First-principles data

At the HSE06 level, Os(Zr) in monoclinic ZrO₂ (charge +3, spin 1/2, about C1 symmetry, nucleus: Os with 7 O at 1.82 to 2.20 Å, part of the defect and with the most spin) (remark: transition-metal guests' couplings missed their lab check; the orbital term is left out, and may be large; the isotropic part lacks core polarization; in a test radical the isotropic part was over 25% off the all-electron value) shows an axial part b of the ¹⁸⁹Os hyperfine interaction (A∥ = a_iso + 2b) of 79.5 MHz. According to r2SCAN on HSE06 geometries, Os(Si) in beta-Si₃N₄ (charge -1, spin 1/2, about Cs symmetry, nucleus: Os with 5 N at 1.89 to 2.46 Å, part of the defect and with the most spin) (remark: transition-metal guests' couplings missed their lab check; the orbital term is left out, and may be large; the isotropic part lacks core polarization; in a test radical the isotropic part was over 25% off the all-electron value) has an axial part b of the ¹⁸⁹Os hyperfine interaction (A∥ = a_iso + 2b) of 74.3 MHz.